HSE06 ΔSCF on r2SCAN+rVV10 geometries predicts that an O atom (bonded to C, and to Hf of the surface; O-C 1.27 Å, O-surface Hf 2.19 Å) of intact adsorbed Mo(CO)6 on bare monoclinic HfO2(-111) (coverage 0.76 per nm²) (remark: its lab check passed, but had no case like this) has a core-level O 1s binding energy (from the vacuum level of the adsorbate-free surface, calibrated to one measured line) of 536.40 eV and a core-level O 1s binding-energy shift (relative to the substrate's own line) of 0.91 eV.
RPBE ΔSCF on r2SCAN+rVV10 geometries gives an O atom (in OS; bonded to S) of reacted SOCl2 (split into OS (on Rh) and 2 × Cl (on Rh)) on pristine Rh(111) (coverage = 1.01/nm2) (remark: other products may be lower) a core-level O 1s binding energy (from the Fermi level, calibrated to one measured line) of 529.91 eV.
PBEsol ΔSCF on r2SCAN+rVV10 geometries predicts that an O atom (in C5O5W; bonded to C; one of 3 alike) of reacted W(CO)6 (split into C5O5W (on Ru) and CO (on Ru)) on O(2×2)/Ru(0001) surface with hcp-site O at 1/4 ML coverage (coverage = 0.99/nm2) (remark: its lab check passed, but had no case like this; other products may be lower) has a core-level O 1s binding energy (from the Fermi level, calibrated to one measured line) of 532.41 eV.
r2SCAN ΔSCF on r2SCAN+rVV10 geometries predicts that a surface O atom (bonded to 3 Al; 2.4 Å below the surface's top heavy atom; one of 14 alike) of Al₂O₃(0001) (α phase, hydroxylated, terminal OH: 5.1 nm⁻², bridging OH: 5.1 nm⁻²) has a core-level O 1s binding energy (from the vacuum level, calibrated to one measured line) of 536.26 eV, a core-level O 1s binding-energy shift (relative to the substrate's own line) of -0.26 eV, an initial-state part of the O 1s shift (relative to the substrate's own line) of -0.58 eV and a final-state (screening) part of the O 1s shift (relative to the substrate's own line) of 0.32 eV.
PBEsol ΔSCF on r2SCAN+rVV10 geometries predicts that an O atom (bonded to H and C; donating an H bond to O) of intact adsorbed acetic acid on Mo(110)-(2×1) with 0.5 ML of O in threefold hollow sites (coverage = 0.89/nm2) has a core-level O 1s binding energy (from the Fermi level, calibrated to one measured line) of 533.39 eV.
RPBE ΔSCF on r2SCAN+rVV10 geometries gives an O atom (bonded to H and C, and to Al of the surface) of intact adsorbed MeOH on clean (110) surface of NiAl (coverage = 1.08/nm2) (remark: its lab check passed, but had no case like this) a core-level O 1s binding energy (from the Fermi level, calibrated to one measured line) of 533.85 eV.
r2SCAN ΔSCF on r2SCAN+rVV10 geometries gives an O atom (in CH2O; bonded to C, and to Si of the surface; accepting an H bond from N) of reacted HCHO (turned into CH4NO (with NH2 from the slab, on Si)) on NH₂/NH-terminated β-Si₃N₄(0001) with 6.0 NH₂ nm⁻² and 6.0 NH nm⁻² (coverage = 0.67/nm2) (remark: its lab check passed, but had no case like this; other products may be lower) a core-level O 1s binding energy (from the vacuum level of the adsorbate-free surface, calibrated to one measured line) of 535.57 eV.
r2SCAN ΔSCF predicts that an added O atom (bonded to 2 Hf at 2.03 to 2.17 Å and 2 Ti at 2.07 to 2.51 Å; 2.0 Å into the monoclinic HfO2(010) from the electrode's outer plane) at interstitial O (2.0 Å into the monoclinic HfO2(010) from the electrode's outer plane) in a stack of O-enriched TiN(001)/monoclinic HfO₂(010)/TiN(001) heterostructure (O excess of 3.7 nm⁻²) (remark: atoms' shifts narrowly missed their lab check; one small model of the interface; includes a wider rearrangement of the stack; the oxide's binding energies are probably too high) has a core-level O 1s binding energy (from the Fermi level, calibrated to one measured line) of 530.16 eV.
HSE06 ΔSCF on r2SCAN+rVV10 geometries gives a surface O atom (bonded to Si, and to Al of the adsorbate; 0.3 Å below the adsorbate-free surface's top heavy atom) beside the adsorbed product of the step O-AlMe(OiPr)* + H → O-AlMe(OCMe2)* + H2 (earlier: AlMe2(OiPr) monomer binds at O-H and loses Me as CH4) on SiO₂(101) (α-cristobalite, single SiOH: 4.9 nm⁻²) (coverage = 0.61/nm2) (remark: its lab check passed, but had no case like this; the product may have lower forms) a core-level O 1s binding energy (from the vacuum level of the adsorbate-free surface, calibrated to one measured line) of 536.70 eV and a core-level O 1s binding-energy shift (relative to the substrate's own line) of -1.25 eV.
PBEsol ΔSCF on r2SCAN+rVV10 geometries predicts that a surface O atom (bonded to H and Ga, and to Ta of the adsorbate; donating an H bond to O; 0.5 Å below the adsorbate-free surface's top heavy atom) beside intact adsorbed Ta(NMe2)5 on amorphous InGaZnO4 with 6.9 OH per nm² (coverage 0.86 per nm²) (remark: its lab check passed, but had no case like this; one small patch, and a learned potential made the glass; the surface is metastable, as it has a lower form; at best metastable, as a reacted form is lower) has a core-level O 1s binding energy (from the vacuum level of the adsorbate-free surface, calibrated to one measured line) of 536.13 eV and a core-level O 1s binding-energy shift (relative to the substrate's own line) of 1.49 eV.
PBEsol ΔSCF on r2SCAN+rVV10 geometries predicts that an O atom (bonded to C) of intact adsorbed CO on p(2×2)-O/Ir(111) (0.25 ML, fcc hollow) (coverage = 0.98/nm2) has a core-level O 1s binding energy (from the Fermi level, calibrated to one measured line) of 532.15 eV.
HSE06 ΔSCF on r2SCAN+rVV10 geometries predicts that a surface O atom (bonded to 4 Zn; 1.7 Å below the surface's top heavy atom; one of 6 alike) of hydroxylated wurtzite ZnO(0001) with a bridging OH density of 5.6 × 10¹⁴ cm⁻² (remark: the slab has an unscreened polarization field) has a core-level O 1s binding energy (from the vacuum level, calibrated to one measured line) of 533.18 eV.
PBEsol ΔSCF on r2SCAN+rVV10 geometries predicts that an O atom (bonded to C, and to Zr of the surface; accepting an H bond from O) of intact adsorbed acetylacetone (enol) on pristine monoclinic ZrO₂(1̄11) (coverage = 0.75/nm2) (remark: its lab check passed, but had no case like this; at best metastable, as a reacted form is lower) has a core-level O 1s binding energy (from the vacuum level of the adsorbate-free surface, calibrated to one measured line) of 536.09 eV and a core-level O 1s binding-energy shift (relative to the substrate's own line) of 0.75 eV.
r2SCAN ΔSCF on r2SCAN+rVV10 geometries predicts that a surface O atom (bonded to H and Si; 0.4 Å below the surface's top heavy atom) of amorphous Si2N2O with 1.7 NH2, 3.4 OH and 3.4 NH per nm² (remark: its lab check passed, but had no case like this; one small patch, and a learned potential made the glass; the surface is metastable, as it has a lower form) has a core-level O 1s binding energy (from the vacuum level, calibrated to one measured line) of 537.96 eV, a core-level O 1s binding-energy shift (relative to the substrate's own line) of 1.61 eV, an initial-state part of the O 1s shift (relative to the substrate's own line) of 0.43 eV and a final-state (screening) part of the O 1s shift (relative to the substrate's own line) of 1.18 eV.
r2SCAN ΔSCF gives an added O atom (bonded to 2 Hf at 2.04 to 2.09 Å and 1 Ti at 2.41 Å; 2.1 Å into the monoclinic HfO2(001) from the electrode's outer plane) at interstitial O (2.1 Å into the monoclinic HfO2(001) from the electrode's outer plane) in a stack of (001)-oriented monoclinic HfO₂ between (001)-oriented Ti₃AlC electrodes (remark: atoms' shifts narrowly missed their lab check; one small model of the interface; includes a wider rearrangement of the stack; the stack's own moments are left out; the oxide's binding energies are probably too high) a core-level O 1s binding energy (from the Fermi level, calibrated to one measured line) of 530.48 eV.
RPBE ΔSCF on r2SCAN+rVV10 geometries predicts that an O atom (bonded to C, and to Cu of the surface) of intact adsorbed tBuCOOH on pristine Cu(111) (coverage = 1.14/nm2) (remark: its lab check passed, but had no case like this) has a core-level O 1s binding energy (from the Fermi level, calibrated to one measured line) of 532.00 eV.